DFT results

## low-density non-crystalline InGaZnO4 (mass density 5.53 g/cm³), O atom (neighbours Ga at 1.80 Å (which has 3 O), Zn at 1.98 Å (4 O), In at 2.20 Å (4 O); 2.89 Å from the defect) at an O vacancy holding one H (charge 0; as H on metal; the missing O was bonded to 1 In, 2 Ga and 1 Zn; nearest metals Ga at 1.8 Å, In at 2.5 Å, Ga at 2.6 Å, Zn at 2.6 Å and Zn at 3.3 Å)
LAK on r2SCAN geometries results
remark: not checked against measurements; a learned potential made the glass; it may ionize in a larger cell; this form is never the stable one in HSE06
isotropic ¹⁷O hyperfine coupling: -44.5 MHz
principal ¹⁷O hyperfine value (smallest in size): -35.3 MHz
principal ¹⁷O hyperfine value (middle in size): -35.4 MHz
principal ¹⁷O hyperfine value (largest in size): -62.9 MHz